DFT results

With r2SCAN+rVV10, we obtain for LiLaSb (space group P-6m2) a bulk modulus of 54 GPa.

Calculations on tetragonal KMgSb (space group #129) with r2SCAN yield a bulk modulus of 25 GPa.

With r2SCAN, we obtain for orthorhombic Nd2Ir (space group #62) a bulk modulus of 68 GPa.

With r2SCAN+rVV10, we obtain for trigonal BiIn3Te2 (space group #164) a bulk modulus of 50 GPa.

Calculations on orthorhombic RbNa2P (space group #59) with r2SCAN+rVV10 yield a bulk modulus of 17 GPa.

With PBEsol, we obtain for Hf4TaN4 (space group I4/m) a bulk modulus of 264 GPa.

Calculations on tetragonal IrBe4Cd3Sn8P16 (space group #82) with r2SCAN yield a bulk modulus of 73 GPa.

Calculations on tetragonal LaAuO (space group #129) with r2SCAN+rVV10 yield a bulk modulus of 84 GPa.

With r2SCAN, we obtain for ScTi5N4 (space group C2/m) a bulk modulus of 205 GPa.

With r2SCAN, we obtain for tetragonal MnNi6Al (space group #123) a bulk modulus of 192 GPa.

Experimentally, Fe0.8Ni0.2 (alloy, ε (hcp), P63/mmc) has a bulk modulus of 171.8 GPa (high-pressure phase, extrapolated to zero pressure, diamond-anvil XRD). Calculations on orthorhombic Fe4Ni (space group #69) with r2SCAN+rVV10 yield a bulk modulus of 187 GPa.

Calculations on triclinic Hf7MoO16 (space group #1) with r2SCAN yield a bulk modulus of 230 GPa.

With r2SCAN, we obtain for Lu2TiO5 (space group Ama2) a bulk modulus of 143 GPa.

Calculations on orthorhombic Ti2Nb3B6 (space group #38) with r2SCAN yield a bulk modulus of 260 GPa.

With r2SCAN, we obtain for cubic Ca6TiO8 (space group #225) a bulk modulus of 115 GPa.

Calculations on tetragonal MgHfRh2 (space group #123) with r2SCAN yield a bulk modulus of 153 GPa.

Calculations on trigonal NiCu2 (space group #164) with r2SCAN yield a bulk modulus of 184 GPa.

With r2SCAN, we obtain for GdDy3Ni4 (space group Pm) a bulk modulus of 80 GPa.

With r2SCAN+rVV10, we obtain for monoclinic ordered Hf0.5Zr0.5O2 (space group #14) a bulk modulus of 224 GPa.

With r2SCAN, we obtain for tetragonal Co5Ni4 (space group #139) a bulk modulus of 224 GPa.

Calculations on tetragonal GaSn2As (space group #122) with r2SCAN+rVV10 yield a bulk modulus of 53 GPa.

Calculations on Ti3Co4Ga (space group P4/mmm) with r2SCAN yield a bulk modulus of 169 GPa.

With r2SCAN+rVV10, we obtain for η6-Cu5Sn4 (space group #5) a bulk modulus of 100 GPa.

With r2SCAN, we obtain for orthorhombic Ti4BeN2 (space group #63) a bulk modulus of 196 GPa.

Calculations on triclinic Mg7In8MoF40 (space group #2) with r2SCAN yield a bulk modulus of 83 GPa.

Calculations on B2 ScRh (space group #221) with r2SCAN yield a bulk modulus of 151 GPa.

With r2SCAN, we obtain for rhombohedral Mg3HfCu8 (space group #160) a bulk modulus of 117 GPa.

With r2SCAN, we obtain for orthorhombic ZrNb2C3 (space group #71) a bulk modulus of 284 GPa.

With r2SCAN+rVV10, we obtain for rhombohedral TiNb2C2 (space group #166) a bulk modulus of 241 GPa.

With r2SCAN+rVV10, we obtain for rhombohedral Cu2TcI6 (space group #148) a bulk modulus of 20 GPa.

With r2SCAN+rVV10, we obtain for orthorhombic Lu3Pd2Ga9 (space group #71) a bulk modulus of 108 GPa.

With r2SCAN, we obtain for orthorhombic Ag6HgIn (space group #38) a bulk modulus of 92 GPa.